Computed values

r²SCAN molecular dynamics run on bare Cu(100), one impact of a neutral 25 eV Ar atom, incident along the normal, aimed at a point 0.1 Å from the highest Cu atom, on a line that passes 0.10 Å from Cu at the top and 1.69 Å from Cu 1.8 Å below the top, slab at 0 K, depths below the host's highest atom, negative above it (remark: one trajectory, not a mean) finished: projectile kinetic energy at 45.6 fs = 2.66 eV, projectile kinetic energy at 63.2 fs = 2.98 eV, projectile kinetic energy at 79.6 fs = 3.03 eV, projectile kinetic energy at 95.6 fs = 3.05 eV